Calculated properties

SiF2 adsorbed on Ru(0001), with a quarter layer of O in hcp hollows (2×2), coverage 0.99 per nm², intact | vdW-DF2 (remark: a bond of the surface opens) | shortest Si-Ru bond length between adsorbate and surface: 2.44 angstrom